{"formula": "Ta2NbB6", "sg": "R-3m", "xc": "r2SCAN", "density ρ [g/cm^3]": 10.01, "signed distance to the hull of all other phases (positive above) [meV atom⁻¹]": 25, "cohesive energy per atom [eV atom⁻¹]": 7.34, "DOS at EF [per eV per atom]": 0.21}
{"formula": "Ba3 O4 Pt1", "sg": "I4/mmm", "xc": "r2SCAN", "volume per atom [A^3/atom]": 18.2}
{"formula": "Ge3 Sn1 Te4", "sg": "R-3m", "xc": "r2SCAN+rVV10", "density ρ [g/cm^3]": 5.85, "cohesive energy per atom [eV atom⁻¹]": 3.30, "DOS at EF [per eV per atom]": 0.041}
{"formula": "Ba1 F1 Fe1 O2", "sg": "P3121", "xc": "HSE06", "magnetic moment per atom [Bohr magnetons per atom]": 0.00}